Crystal	Symmetry	Case	Method	Result
PbGe2	I41/amd, #141	at the lattice parameters of SnGe2	r²SCAN+SOC	average DOS within approximately ±0.2 eV of the Fermi level 0.098 states/eV per atom
CsAlSi	P-6m2, #187	-	PBEsol	C44 12.01 GPa; ν (Hill average) 0.231; longitudinal sound speed in the polycrystalline material 4.292 km/s; polycrystalline shear wave velocity 2.540 km/s; θ_D from the mean sound velocity 265.1 K